Q: What does GGA-PBEsol give for a neutral interstitial C atom (C(i)) in Sc2SeS in R3m, no. 160 (cell size N_atoms = 52) (remark: doubtful: the average over energy may be far from the value at the Fermi level itself, and can even change the other way)?
A: The near-Fermi-level density of states (DOS, window half-width ≈ 0.4 eV) is 0.319 states/eV per atom.

Q: What does r²SCAN give for NiPtCo2Fe6 in P4mm, no. 99?
A: The near-Fermi-level density of states (DOS, window half-width ≈ 0.4 eV) is 0.548 states/eV per atom, the electron spin polarization in an energy window around EF is -52.79 % and the largest atomic spin magnetic moment is 3.161 μ_B.

Task: estimate the HSE result for a Zr-for-Ti substitution (Zr(Ti)) in Nb5Ti in C2/m, no. 12 (1 out of 4).
Answer: near-Fermi-level density of states (DOS, window half-width ≈ 0.4 eV) 1.131 states/eV per atom

Q: What does r2SCAN+SOC give for AlB2-type MgB2 in P6/mmm?
A: The near-Fermi-level density of states (DOS, window half-width ≈ 0.4 eV) is 0.213 states/eV per atom.

Q: What does r2SCAN+rVV10 give for a Ta-for-Hf substitution (Ta(Hf)) in SnHfSe2Te2 in P-3m1, no. 164 (1 out of 4)?
A: The near-Fermi-level density of states (DOS, window half-width ≈ 0.4 eV) is 0.234 states/eV per atom.

Q: What does r²SCAN give for Co substituting for Fe in CaRuFeSi2 in I-4m2 (1 in 5)?
A: The near-Fermi-level density of states (DOS, window half-width ≈ 0.4 eV) is 0.465 states/eV per atom, the electron spin polarization in an energy window around EF is -19.95 %, the net spin magnetisation per cell is 8.745 μ_B and the largest atomic spin magnetic moment is 2.443 μ_B.

Task: estimate the r²SCAN result for Hg substituting for Al in VAl12 in Im-3 (1 in 24).
Answer: near-Fermi-level density of states (DOS, window half-width ≈ 0.4 eV) 0.505 states/eV per atom

Task: estimate the r²SCAN result for a Be-for-Sn substitution (Be(Sn)) in hexagonal SnNi3 (1 out of 6).
Answer: near-Fermi-level density of states (DOS, window half-width ≈ 0.4 eV) 0.956 states/eV per atom

Task: estimate the DFT-LDA result for SnGe3 in C2, no. 5.
Answer: near-Fermi-level density of states (DOS, window half-width ≈ 0.4 eV) 0.070 states/eV per atom

Q: What does HSE give for a Rb-for-Ba substitution (Rb(Ba)) in GaSrBa2 in P4/mmm, no. 123 (1 out of 16)?
A: The near-Fermi-level density of states (DOS, window half-width ≈ 0.4 eV) is 0.791 states/eV per atom.

Task: estimate the r²SCAN result for Gd substituting for Ba in Ba2Nb5O9 in P4/mmm (1 in 4).
Answer: near-Fermi-level density of states (DOS, window half-width ≈ 0.4 eV) 0.384 states/eV per atom, electron spin polarization in an energy window around EF -39.91 %, net spin magnetisation per cell 6.841 μ_B and largest atomic spin magnetic moment 6.866 μ_B

Q: What does vdW-DF2 give for the neutral Ni self-interstitial (Ni(i)) in NiMg11Sr in P-1, no. 2 (cell size N_atoms = 26)?
A: The near-Fermi-level density of states (DOS, window half-width ≈ 0.4 eV) is 0.505 states/eV per atom.

Task: estimate the r²SCAN result for a neutral Sr-on-Bi antisite (site 1 of 3) in Sr5Bi3O in Fmmm (36-atom cell) (remark: doubtful: the average over energy may be far from the value at the Fermi level itself, and can even change the other way).
Answer: near-Fermi-level density of states (DOS, window half-width ≈ 0.4 eV) 0.229 states/eV per atom

Q: What does GGA-PBEsol give for Bi4Ni3CoZr4 in P-43m, no. 215?
A: The near-Fermi-level density of states (DOS, window half-width ≈ 0.4 eV) is 0.635 states/eV per atom, the G_Hill is 55.72 GPa, the Hill Young's modulus EH is 144.9 GPa, the maximum phonon frequency at Γ (simulation cell) is 204.9 cm⁻¹, the VRH Poisson's ratio is 0.300 and the longitudinal wave velocity of the polycrystalline aggregate is 4.394 km s⁻¹.

Task: estimate the GGA-PBEsol result for Pd4Zr3 in R-3, no. 148.
Answer: near-Fermi-level density of states (DOS, window half-width ≈ 0.4 eV) 0.799 states/eV per atom

Task: estimate the HSEsol result for Zn26Cd in C2/m.
Answer: near-Fermi-level density of states (DOS, window half-width ≈ 0.4 eV) 0.173 states/eV per atom

Q: What does r²SCAN give for a neutral vacant Zr site (Va(Zr)) (next to 6 N) in Zr2Hf3C2N3 in Cm, no. 8 (cell size N_atoms = 30)?
A: The near-Fermi-level density of states (DOS, window half-width ≈ 0.4 eV) is 0.191 states/eV per atom.

Task: estimate the HSE result for an As-for-Cu substitution (As(Cu)) (site 1 of 2) in Cu3SbSe4 in I-42m, no. 121 (1 out of 12).
Answer: near-Fermi-level density of states (DOS, window half-width ≈ 0.4 eV) 0.233 states/eV per atom

Q: What does GGA-PBEsol give for HfCo2CSi in Cmcm, no. 63?
A: The near-Fermi-level density of states (DOS, window half-width ≈ 0.4 eV) is 0.714 states/eV per atom.

Q: What does GGA-PBEsol give for W2MoN3 in P-6m2?
A: The near-Fermi-level density of states (DOS, window half-width ≈ 0.4 eV) is 0.524 states/eV per atom.

Task: estimate the AM05 result for the neutral Ni self-interstitial (Ni(i)) in Ni5Ge3 in P6_3/mcm, no. 193 (cell size N_atoms = 32).
Answer: near-Fermi-level density of states (DOS, window half-width ≈ 0.4 eV) 0.471 states/eV per atom

Task: estimate the AM05 result for a neutral H interstitial in BaMg4In8 in C2/m (26-atom cell).
Answer: near-Fermi-level density of states (DOS, window half-width ≈ 0.4 eV) 0.390 states/eV per atom

Q: What does HSE give for AlB3PAs3 in Pm?
A: The near-Fermi-level density of states (DOS, window half-width ≈ 0.4 eV) is 0.008 states/eV per atom.

Q: What does r²SCAN give for a neutral Zr vacancy (next to 4 Si and 3 Zn) in Zr2ZnSi in Amm2 (28-atom cell)?
A: The near-Fermi-level density of states (DOS, window half-width ≈ 0.4 eV) is 0.657 states/eV per atom.

Task: estimate the r2SCAN+SOC result for IrGe4 in P3_121, no. 152.
Answer: near-Fermi-level density of states (DOS, window half-width ≈ 0.4 eV) 0.208 states/eV per atom

Task: estimate the BEEF-vdW result for a neutral vacant Ge site (Va(Ge)) (site 1 of 7) in Sn2Ge7C3 in Cm, no. 8 (cell size N_atoms = 48).
Answer: near-Fermi-level density of states (DOS, window half-width ≈ 0.4 eV) 0.170 states/eV per atom

Task: estimate the GGA-PBEsol result for a Ga-for-Ti substitution (Ga(Ti)) in L21 AlCu2Ti (Ga doping level: 25%).
Answer: near-Fermi-level density of states (DOS, window half-width ≈ 0.4 eV) 0.430 states/eV per atom

Task: estimate the r²SCAN result for a Zr-for-Ti substitution (Zr(Ti)) (next to 4 Co, 6 Ti and 4 W) in Co3WTi4 in P4/mmm, no. 123 (1 out of 16).
Answer: near-Fermi-level density of states (DOS, window half-width ≈ 0.4 eV) 0.966 states/eV per atom

Q: What does r2SCAN+SOC give for HfAs in Cmcm, no. 63?
A: The near-Fermi-level density of states (DOS, window half-width ≈ 0.4 eV) is 0.398 states/eV per atom.

Task: estimate the r2SCAN+SOC result for a neutral Cu vacancy in Y2Ir4CuP3 in P-4m2 (40-atom cell).
Answer: near-Fermi-level density of states (DOS, window half-width ≈ 0.4 eV) 0.316 states/eV per atom

Q: What does r2SCAN+SOC give for GaCu2BaS4 in I-42m, no. 121?
A: The near-Fermi-level density of states (DOS, window half-width ≈ 0.4 eV) is 0.417 states/eV per atom.

Q: What does vdW-DF3-opt2 give for a neutral Mg vacancy in Mg2Pt3Si in R-3m (24-atom cell)?
A: The near-Fermi-level density of states (DOS, window half-width ≈ 0.4 eV) is 0.280 states/eV per atom.